Compound	Symmetry	Method	Average volume per atom [Å³ per atom]
SrCu3Si2	Cmcm	r2SCAN meta-GGA	16.2
Mg7ReO16	#1	r2SCAN meta-GGA	9.9